Compound	Symmetry	Theory	Result
Sr3Ni2Zn4	C2/m	r²SCAN	ε1 at 633 nm -7.7; imaginary part of the dielectric constant at a wavelength of 633 nm 13
Zn4Te3Se	P-43m	r²SCAN+rVV10	elastic tensor component C11 77.4 GPa; elastic tensor component C12 44.3 GPa; elastic tensor component C44 35.3 GPa